First-principles data

Pt2BaP (I4_1/amd, No. 141), neutral barium-site vacancy, relative to the pure elements, supercell of 32 atoms
functional: MACE-MPA-0 (machine-learned potential)
E_f: 3.5 eV

Y6ZnSe5 (C2/m), neutral Se vacancy (site 3 of 3), 36-atom cell, from the pure elements
functional: HSE06
remark: doubtful: it includes the strain energy of another functional's geometry
E_f: 4.5 eV

Pd3As (P1, No. 1), neutral antisite arsenic on the palladium sublattice (14-fold site), 32-site supercell, μ_Pd at the Pd-rich limit
functional: r2SCAN
E_f: 3.0 eV

Fe3Pt (Pm-3n), neutral Fe-on-Pt antisite, 32-atom cell, Fe-rich
functional: r2SCAN
E_f: 0.1 eV

W3Nb (Fm-3m, No. 225), neutral niobium-site vacancy, 32-site supercell, μ_W at the W-rich limit
functional: PBEsol
E_f: 4.2 eV

AuPd (C2/m, No. 12), neutral antisite gold on the palladium sublattice, 36-site supercell, μ_Au at the Au-rich limit
functional: PET-OMat-S (machine-learned potential)
E_f: -0.3 eV

ordered Mg0.5Hg0.25Zn0.25Te (P3m1, No. 156), neutral magnesium-site vacancy (site 2 of 2), relative to the pure elements, supercell of 32 atoms
functional: SevenNet-l3i5 (machine-learned potential)
E_f: 2.3 eV

YLiPo2 (R-3m, No. 166), neutral lithium-site vacancy, relative to the pure elements, supercell of 28 atoms
functional: AM05
remark: doubtful
E_f: 1.6 eV

AgLaSeTe (P2_1/c, No. 14), neutral antisite tellurium on the selenium sublattice, relative to the pure elements, supercell of 32 atoms
functional: r2SCAN
E_f: 0.9 eV

Cu3BaS3 (R-3, No. 148), neutral sulfur-site vacancy, relative to the pure elements, supercell of 28 atoms
functional: optB88-vdW
remark: doubtful: it includes the strain energy of another functional's geometry
E_f: 2.1 eV

Ru2CoNi3Al6 (P3m1), neutral Al-on-Ru antisite (next to 8 Al, 3 Ni and 3 Ru), 48-atom cell, from the pure elements
functional: PBEsol
E_f: 0.9 eV

CuNpPO (P4/nmm, No. 129), neutral oxygen-site vacancy, relative to the pure elements, supercell of 32 atoms
functional: MACE-MPA-0 (machine-learned potential)
E_f: 5.0 eV

ordered Hf0.5Ti0.5VSe4, neutral antisite hafnium on the vanadium sublattice in a sheet, relative to the pure elements, supercell of 36 atoms
functional: PBEsol
remark: doubtful
E_f: -1.8 eV

Ga5Zn3Sr2 (P-4m2, No. 115), neutral interstitial hydrogen, relative to the pure elements, supercell of 30 atoms
functional: PBEsol
E_f: -0.1 eV

SnCdPb3S5 (Cm, No. 8), neutral lead-site vacancy (site 2 of 3), relative to the pure elements, supercell of 30 atoms
functional: PBEsol
E_f: 1.4 eV

NbRhPtZn (I-4m2), neutral Zn-on-Pt antisite, 32-atom cell, from the pure elements
functional: PBEsol
E_f: 1.5 eV

Bi4Rh (C2/m, No. 12), neutral bismuth-site vacancy, 30-site supercell, μ_Rh at the Rh-rich limit
functional: PET-OMAD-S (machine-learned potential)
E_f: 0.6 eV

Mn5B3 (Fmmm), neutral B vacancy (10-fold site), 32-atom cell, Mn-rich
functional: PBEsol
remark: doubtful: it relaxed to a cell whose proportions differ from the given one's by over 8%
E_f: 1.5 eV

In6P2As3Sb (Pmm2), neutral In vacancy (site 4 of 4), 24-atom cell, from the pure elements
functional: N12
remark: doubtful: it includes the strain energy of another functional's geometry
E_f: 2.7 eV

PtRh2 (Pnma, No. 62), neutral rhodium-site vacancy (site 1 of 2), 24-site supercell, μ_Rh at the Rh-rich limit
functional: PBEsol
E_f: 1.6 eV

Zn2Ni3Ba (P6/mmm, No. 191), neutral zinc-site vacancy, relative to the pure elements, supercell of 36 atoms
functional: LDA
remark: doubtful: it includes the strain energy of another functional's geometry
E_f: 2.0 eV

MoPdP2 (P6_3/mmc, No. 194), neutral antisite phosphorus on the palladium sublattice, relative to the pure elements, supercell of 32 atoms
functional: r2SCAN
E_f: 2.6 eV

CuRhScSi2 (I-4m2, No. 119), neutral antisite silicon on the copper sublattice, relative to the pure elements, supercell of 25 atoms
functional: HSE06
remark: doubtful: it includes the strain energy of another functional's geometry
E_f: 0.1 eV

Mo4W3Ta4 (C2/m, No. 12), neutral antisite tantalum on the molybdenum sublattice (next to 3 Mo, 2 Ta and 3 W), relative to the pure elements, supercell of 44 atoms
functional: SG4
remark: doubtful: it includes the strain energy of another functional's geometry
E_f: -0.1 eV